am-InGaZnO4, Zn atom (bonded to 4 O at 1.90 to 2.05 Å), defect-free quenched configuration #7; HSE06 on r2SCAN geometries (remark: such values missed their lab check; a learned potential made the glass; the sign means little, as η is near 1); QCC C_Q for Zn-67: 19.6 MHz